Computed values

Task: estimate the BEEF-vdW, on RPBE's structures result for the (100) surface of NbSn (space group P213).
Answer: BEEF-vdW hydrogen adsorption energy E_ads -0.35 eV, BEEF-vdW nitrogen adsorption energy E_ads -0.67 eV and ΔE_H* − ΔE_N* from BEEF-vdW 0.32 eV

Task: estimate the DFT (r2SCAN) result for the (20-21) surface of BaMg6Ag4 (space group P-6m2).
Answer: surface energy per unit area 0.72 J/m^2

Task: estimate the r2SCAN+rVV10 result for Ba3Ca4Au4 (space group Immm).
Answer: formation enthalpy -0.59 eV atom⁻¹

Task: estimate the hybrid DFT (HSE06) result for AgZn2AlSe4 (space group I-42m).
Answer: calculated band gap E_g 2.22 eV